| Formula | Case | Method | Remark | Result |
|---|---|---|---|---|
| amorphous HfO2 with 6.7 OH per nm² | reaction [C4H9S]* + Hf(NEtMe)4 → NEtMe* + [C4H9S]Hf(NEtMe)3 (Hf(NEtMe)4 = tetrakis(ethylmethylamido)hafnium) at a full inhibitor layer of butanethiol (bound by BuSH + OH* → C4H9S* + H2O; 3.3 per nm²), 1.19 nm² cell, gas at 10 Pa | transition-state theory on optB88-vdW//r²SCAN+rVV10 | not checked against measurements; from a constrained structure, not a true saddle; one patch of a glass that a learned potential made; with estimated vibrations | log₁₀ of the net reaction rate per surface site (s⁻¹) at 150 °C, side reactions ignored -7.0; log₁₀ of the net reaction rate per surface site (s⁻¹) at 250 °C, side reactions ignored -7.1; log₁₀ of the net reaction rate per surface site (s⁻¹) at 350 °C, side reactions ignored -7.1 |
| reaction Ir(acac)(CO)2* → Ir(CH3C(O)CHC(CH2)O)(CO)2* + H* on Al/Ir-terminated IrAl(110) | acac: acetylacetonate | RPBE//rev-vdW-DF2 | this method puts whole depositions too far uphill | reaction energy E_rxn, non-interacting separate adsorbates 0.13 eV |
| the reaction cyclo[CCHCHCHCH]* → cyclo[CCCHCHCH]* + H* on Al/Co-terminated CoAl(110) | - | optB88-vdW//rev-vdW-DF2 | not checked against measurements | reaction energy E_rxn, non-interacting separate adsorbates -0.42 eV |
| amorphous InGaZnO₄ film surface with an areal OH density of 6.9/nm² | (dimethylamino)trimethylsilane adsorbed, 1.16 nm² cell | ωB97M-V//r²SCAN+rVV10 | not checked against measurements; one patch of a glass that a learned potential made; the slab has a lower form | molecular adsorption energy (negative if bound) -1.00 eV |
| tetragonal perovskite PbTiO₃ | As interstitial defect | DD-RSH-CAM | a lower state may be missing; this method missed its lab check | max. stable charge state q 5 e; minimum stable charge state -1 e |
| loss of H⁺ from the monoanion C₄H₅O₄⁻ to form the dianion C₄H₄O₄²⁻ in water | ligand, in any protonation state: succinate | LC-ωPBE-D3(BJ)/SMD//B3LYP-D4 with no outer waters and a literature proton hydration energy | the same calculation in ωB97M-V/SMD missed its lab check; the method's mean absolute error on like measurements is 3.8 log units | acid dissociation exponent at 25 °C 10.3 |
| α-cristobalite SiO2(101) with 4.9 single silanols per nm² | Al atom (in C4H9AlO; bonded to O and C, and to 2 O of the surface) of the adsorbed product of the step O-AlMe(OiPr)* + H → O-AlMe(OCMe2)* + H2 (earlier: AlMe2(OiPr) monomer binds at O-H and loses Me as CH4), coverage 0.61 per nm² | HSE06 ΔSCF on r²SCAN+rVV10 geometries | not checked against measurements; the product may have lower forms | Al 2p3/2 BE shift from Al coordinated to O and 2 C in dimethylaluminum isopropoxide (DMAI) vapor 0.08 eV |
| zircon-type HfSiO₄ | vacant Si site, net spin 1 μB at charge -3 and 0 μB at charge -4, in a metastable form at charge -3 | r2SCAN meta-GGA | one charge is never the lowest (negative U); an unsure charge correction; such energies were too low in their lab check | vertical luminescence energy for conduction-band electron capture, initial defect charge -3 3.41 eV; optical ionization energy (vertical) for electron detrapping from charge -4 4.82 eV; classical (Franck-Condon) emission energy for radiative hole capture at charge -4 1.18 eV; vertical absorption energy for exciting a valence band electron to the defect at charge -3 2.58 eV |
| substitutional Si on one Al site 5.4 Å below the Al-terminated Al₃Ti(110) surface | - | BEEF-vdW on rescaled rev-vdW-DF2 geometries | the same calculation in rev-vdW-DF2 missed its lab check on pure metals | substitution energy E_sub (Si on the Al site, elemental solid reference states) -0.14 eV |
| amorphous Al₂O₃ film surface with an areal OH density of 7.2/nm² | reaction O-H* + Ru(cymene)(chd) → O-Ru(cymene)(chd·H)* (Ru(cymene)(chd) = (1,3-cyclohexadiene)(p-cymene)ruthenium), 1.11 nm² cell, gas at 10 Pa | transition-state theory on optB88-vdW//r²SCAN+rVV10 | r2SCAN+rVV10 missed its lab check on sticking probabilities; a lower path may exist; crowded by its periodic images; includes a surface proton's move; one patch of a glass that a learned potential made; the saddle may be that of another motion; the slab has a lower form | Arrhenius activation energy of the surface reaction starting from the adsorbed state at 250 °C 0.92 eV; log10(k/s⁻¹) from the adsorbed state at 250 °C 2.7; base-10 logarithm of the per-site forward rate in s⁻¹ at 250 °C, assuming no reverse reaction 1.4 |
| Ru(0001) (clean) | band of the C-C stretch of CH bonded to two C and Ru (the 2nd highest in wavenumber of 4 such; one mode per cell) at the reacting site after the step aniline → NHPh* + H* (aniline dissociates at a bond to H), 1.0 nm² cell | rev-vdW-DF2 | such values missed their lab check in r2SCAN+rVV10; the product may have lower forms | harmonic normal-mode frequency 1335 cm⁻¹ |
| *BHOH → *BOH + *H over Mo(110) | - | optB88-vdW//rev-vdW-DF2 | not checked against measurements | reaction energy E_rxn, non-interacting separate adsorbates -0.15 eV |
| L21 Ru₂NbAl | r2SCAN structure | DFT (PBEsol) | it has a gap, or nearly one, in some functional, so may be no metal | ρ₀λ figure of merit in the constant-mean-free-path approximation 92.5 ×10⁻¹⁶ Ω m² |
| interstitial H at the coincidence interface of B20 CoSi(001) with Ru(0001) | one solute atom per 0.96 nm², matched at 5:15 surface cells, rotated by 11.6°, Ru strained by 2.5% and -1.4% | RPBE | the same calculation in r2SCAN missed its lab check; an idealized interface, with no sites tried inside the Ru; the interface was relaxed in a higher electronic state; the host has moments that may be an artifact; the conductor would break within itself first | ΔW_sep per solute atom (Rice-Wang), solute on the CoSi fracture surface, negative for embrittlement -0.36 eV |
| gas-phase reaction Ba(OtBu)2 → Ba(OtBu) + OtBu | - | ωB97M(2)//PBE0-D3(BJ) | not checked against measurements | ΔH_diss(298 K) of the bond 389.1 kJ mol⁻¹ |
| gaseous MeCp | name: methylcyclopentadienyl radical | CCSD(T)//ωB97X-D3(BJ) | not checked against measurements | vertical ionisation energy (VIE) 8.16 eV; vertical electron affinity 1.45 eV; VDE (anion) 1.85 eV |
| gaseous n-Si4H10 | name: tetrasilane | ωB97M-V//ωB97X-D3(BJ) | - | energy of the relaxed cation relative to the cation at the neutral geometry -0.98 eV |
| isolated neutral Se–Pb atom pair | lowest electronic state found, spin-unrestricted | scalar-relativistic r²SCAN | - | expectation value of the S² operator with the atoms 0.8 Å apart 0.00; expectation value of the S² operator with the atoms 0.9 Å apart 0.00; expectation value of the S² operator with the atoms 1 Å apart 0.00; expectation value of the S² operator with the atoms 1.1 Å apart 0.00; expectation value of the S² operator with the atoms 1.2 Å apart 0.00; expectation value of the S² operator with the atoms 1.3 Å apart 0.00 |
| a 4-atom Ir cluster on bare IrO2(110) | lowest flat-lying form | r²SCAN+rVV10 | may include a change of the surface itself; the thin slab distorts | closest Ir···Ir contact within the cluster 2.34 angstrom; nearest-neighbor distance to a surface O atom 1.98 angstrom; Bader net charge on the supported cluster (positive = electron-deficient) 1.50 e; total Hirshfeld spin moment of the cluster 2.9 Bohr magnetons; metal–support adhesion energy of the whole cluster, with the free cluster held in its adsorbed shape (positive if bound) 10.51 eV |
| model 2 of an amorphous SiO₂ film on amorphous InGaZnO₄ | O atom (bonded to 1 H at 0.97 Å, 2 Ga at 1.87 to 2.27 Å and 1 Zn at 2.17 Å; bonded to the added H; 5.0 Å into the amorphous InGaZnO4 from the interface) at interstitial H (charge +1; 5.0 Å into the amorphous InGaZnO4 from the interface) in a stack | HSE06 ΔSCF | atoms' shifts narrowly missed their lab check; one small model of the interface; includes a wider rearrangement of the stack | O 1s chemical shift from the average binding energy in the bulk-like region of the amorphous InGaZnO₄ in the absence of the defect 1.76 eV |
| alpha-GaN | F interstitial defect complexed with substitutional Si on the Ga site, charge 0, atom: Si with 1 F at 1.79 Å and 4 N at 1.83 to 1.85 Å, part of the defect | r2SCAN meta-GGA | - | Si Bader charge q (ground state) 3.05 e |
| β-SiC | vacant Si site complexed with a vacant C site, 3C polytype, charge -1, spin 1/2, about Cs symmetry, nucleus: C with 3 Si at 1.83 Å, with the most spin | HSE06 hybrid DFT | - | ¹³C hyperfine tensor eigenvalue with the smallest absolute value 77.2 MHz; A(¹³C) principal value (second largest in magnitude) 77.4 MHz; largest-magnitude principal value of the ¹³C hyperfine tensor 250 MHz; core-polarization correction to the ¹³C Fermi-contact hyperfine coupling -65.3 MHz |
| Si(100)-(2×1), with one H on each dimer atom | C atom (in C6H10; bonded to 2 C, and to Si of the surface; one of 2 alike) of reacted 3-hexyne (inserted into a surface Si-Si bond), coverage 0.85 per nm² | HSE06 ΔSCF on r²SCAN+rVV10 geometries | not checked against measurements; other products may be lower | core-level C 1s binding-energy shift (relative to C bonded to 2 C in gaseous hexyne) -1.40 eV |
| missing nitrogen atom near the interface of Al₀.₂₅Ga₀.₇₅N coherently grown on GaN(0001) | 1.6 Å into the Al0.25Ga0.75N from interface 2, the N face, (000-1), of GaN against Al0.25Ga0.75N, at a site bonded to 1 Al + 3 Ga | HSE06 hybrid DFT | one site in one model; one charge is only metastable; this method missed its lab check | trap energy ET − Ev in GaN band-edge reference, vertical transition 0 → -1 3.89 eV; relaxation energy after the vertical transition from charge 0 to -1 0.61 eV; trap energy ET − Ev in GaN band-edge reference, vertical transition -1 → 0 2.50 eV; relaxation energy after the vertical transition from charge -1 to 0 0.78 eV; mass-weighted structural difference between the equilibrium geometries in charge states 0 and -1 2.8 amu^½ Å |
| gaseous SiFCl2Br | name: bromodichlorofluorosilane | PBE0-D3(BJ)//ωB97X-D3(BJ) | - | vertical ionisation energy (VIE) 11.17 eV; adiabatic ionization potential 10.88 eV |
| third transition state in the aqueous cleavage of the Si-O bond of Si(NHSiH3)(OSiH3)(OH)-OSiH3 (a cluster model of silicon oxynitride) by water (helped by H3PO4) | 3 further explicit waters, etchant at 1 mol/L, associative path; at this point: 2 H transfers | ωB97M-V/SMD//B3LYP-D4 | - | Si–O(leaving group) Wiberg bond index 0.43; IAO-derived charge of the silicon center 1.84 e; leaving O atom charge (IAO) -0.91 e |
| amorphous 3:1:1 indium-gallium-zinc oxide | O atom (bonded to 3 In and 1 Ga; 3.24 Å from the defect) at interstitial H (charge -1; as a hydroxyl; nearest metals In at 2.4 Å, In at 2.5 Å, In at 2.9 Å, Ga at 2.9 Å and Ga at 3.3 Å) | r2SCAN meta-GGA | such values missed their lab check; a learned potential made the glass; metals trap two of the electrons, and in HSE06 such forms are almost never as stable as charge +1 | nuclear quadrupole coupling constant C_Q of ¹⁷O 2.98 MHz; asymmetry parameter η of the electric field gradient tensor 0.32 |
| gas-phase reaction WF6 + H2 → WHF5 + HF | - | transition-state theory on PBE0-D3(BJ) | not checked against measurements | decadic logarithm of the rate per molecule (s⁻¹) at T = 200 °C with 100 Pa of the co-reactant -14.6; decadic logarithm of the rate per molecule (s⁻¹) at T = 300 °C with 100 Pa of the co-reactant -11.2; decadic logarithm of the rate per molecule (s⁻¹) at T = 400 °C with 100 Pa of the co-reactant -8.9 |
| bare, unpassivated (100) TiN | Cl atom (bonded to Si, and to Ti of the surface; one of 3 alike) of intact adsorbed SiHCl3, coverage 0.86 per nm² | r²SCAN ΔSCF on r²SCAN+rVV10 geometries | its lab check passed, but had no case like this; at best metastable, as a reacted form is lower | Fermi-referenced Cl 2p3/2 XPS binding energy calibrated to a single measured peak 199.90 eV |
| Zr(NMe2)4 adsorbed on hydroxylated monoclinic ZrO2(-111), with 4.5 bridging OH per nm² | coverage 0.75 per nm², intact | ωB97M-V//r²SCAN+rVV10 | not checked against measurements; a bond of the surface opens | adsorbate binding energy Eb (more negative = stronger binding) -3.32 eV |
| bare W(110) slab | bis(ethylcyclopentadienyl)ruthenium adsorbed on a full inhibitor layer of trimethoxy(propyl)silane (bound by Si(nPr)(OMe)3 → SiC5H13O2* + CH2O* + ½ H2; 2.0 per nm²), less one molecule per cell,, 1.48 nm² cell | r²SCAN+rVV10 | not checked against measurements; the reference layer relaxed to a lower form | molecular adsorption energy (negative if bound) -1.87 eV |
| Rh(111) (clean surface) | surface Rh atom (bonded to 9 Rh, and to F of the adsorbate; level with the adsorbate-free surface's top heavy atom; one of 6 alike) beside reacted F2 (split into 2 × F (on Rh)), coverage 1.01 per nm² | r²SCAN+rVV10 | other products may be lower | shortest Rh-Rh bond distance 2.60 angstrom; maximum Rh–Rh bond length 2.74 angstrom; bond length between surface Rh and adsorbate F 2.23 angstrom |